First-principles data

| compound | space group | system | theory | remark | result | measured |
|---|---|---|---|---|---|---|
| Cs₂K₂HgAs₂ | R3̄m | Cs_K (q = 0), 28-atom supercell, referenced to the pure elements | r²SCAN+D3(BJ)-ATM | - | formation energy 0.0 eV | - |
| Ta4Co3IrGe4 | Pm | - | r²SCAN | - | density of states within about 0.4 eV of the Fermi level 0.436 states/eV per atom; energy of mixing from TaCoGe and TaIrGe in the Pnma structure 3.783 meV/atom | - |
| Au₃Ag₇Al | P3 | Al_Au (q = 0), 33-atom supercell, referenced to the pure elements | r²SCAN | - | formation energy -0.2 eV | - |
| Ba2Pt3PdGa4 | C222 | neutral Ga vacancy (site 2 of 3), 30-atom cell | HSE12 | - | density of states within about 0.4 eV of the Fermi level 0.381 states/eV per atom | - |
| TaRuSi | P21/m | (010) surface, 5.6 Å film | r²SCAN+SOC | - | theoretical band gap 0.0 eV | bulk TaRuSi (oI36, Ima2): band gap 0 eV (a metal, no gap) |
| Ca2Pt2Sn | Immm | (100) surface, 6.7 Å film | r²SCAN | - | mean distance to the nearest neighbour 2.745 Å; distance between the film's outermost nuclei 4.393 Å; shortest distance between two atoms 2.580 Å | - |
| Na2ZnGe2S6 | Cc | - | vdW-DF-cx | - | theoretical widest gap near the Fermi level 2.391 eV; theoretical gap between filled and empty levels 2.391 eV | band gap 3.25 eV |
| Mg8LaAg4 | I4/mmm | neutral La vacancy, 52-atom cell, from the pure elements | GGA-PBEsol | - | formation energy 2.2 eV | - |
| AuSn₂Sb | R3̄m | - | HISS | - | density of states within about 0.4 eV of the Fermi level 0.367 states/eV per atom | - |
| Sc₂ZnAl₂ | P4/mbm | (100) surface, 6.5 Å thick film | GGA-PBEsol | - | work function 3.5 eV | - |
| BaAuNiSn₂ | P4/nmm | (100) surface, 4.7 Å thick film | r²SCAN+rVV10 | - | theoretical band gap 0.0 eV | - |
| CdO | P6₃/mmc | (0001) surface, 9.5 Å thick film | WC | doubtful: it includes the strain energy of another functional's geometry | surface energy 0.6 J/m² | CdO (Fm-3m): mean surface energy 0.5 J/m² (rough surface enthalpy from heat of dissolution of powder, heat of solution calorimetry) |